Simulation summary

La3GdN4 (space group P1) by DFT-r2SCAN => electron effective mass along [111] 0.44 m_0, electron effective mass along [1−10] 1.1 m_0, electron effective mass along [11−1] 3.6 m_0
MoSbOF9 (space group P21/c) by r2SCAN+rVV10 => conduction-band effective mass along c 32 m_0, effective electron mass in the b direction 35 m_0